| Compound | Space group | Theory | Result |
|---|---|---|---|
| AlTc3O12 (aluminum technetium oxide) | R3c, rhombohedral | DFT-r2SCAN | distance between the nearest technetium and oxygen atoms 1.67 Å; distance between the nearest aluminum and oxygen atoms 1.88 Å |
| eriochalcite (CuCl2·2H2O) | - | r2SCAN+U+rVV10 | distance between the nearest oxygen and hydrogen atoms 0.98 Å; distance between the nearest copper and oxygen atoms 1.93 Å; distance between the nearest hydrogen and chlorine atoms 2.15 Å |